Calculated properties

Crystal, Space group, Case, Method, Remark, Result, experiment
CeH3O3, P63/m, -, DFT (PBE), -, ρ_calc 4.510 g/cm³; mean nearest-neighbor separation 1.200 Å; cell length a 6.577 Å; unit-cell parameter c 3.757 Å; Ce-site bond length averaged over the 15 nearest neighbours 2.695 Å, "a = 6.5, c = 3.82 Å (hexagonal)"
SrPbHf2O6, P4/mmm, -, optB88-vdW, doubtful, orientationally averaged effective hole mass (harmonic average) 1.605 m_e, -
monoclinic Mo4SSe7, "Cm, monoclinic", "(100)-plane biaxial strain: +2.4%, cell clamped out of plane", PBE0@PBE, -, calculated lowest direct band-gap energy E_dir 2.278 eV, -
monoclinic SnGe2O6, "C2, monoclinic", "biaxial ε_∥ = +1%, (010) plane", PBE0@PBE, -, calculated lowest direct band-gap energy E_dir 5.171 eV, -